DFT results

r2SCAN predicts that LaTiN2 (space group Pmmn) has a mean Bader charge (La) of 1.67 e, a mean Bader charge (Ti) of 1.86 e and a mean Bader charge (N) of -1.77 e.
r2SCAN+U+rVV10 predicts that NaCu2ZrCl8 (space group P-1) has a net magnetic moment of 0.1 μB/atom.